With TASK, we obtain for an N dangling bond + F, backed by two Si, near the interface of Si3N4 on polar Al0.25Ga0.75N faces (1.8 Å into amorphous Si3N4 from interface 2 (N face, (000-1), of Al0.25Ga0.75N)) (remark: one site in one model; a metastable level in HSE06; the glass itself may hold the carrier; a lower structure may be missing; a nearby site is lower; a lower state of another sort isn't counted; the carrier is trapped on other atoms nearby; the same calculation in HSE06 missed its lab check) a (+1/0) charge transition level above the VBM of Al0.25Ga0.75N of 0.78 eV.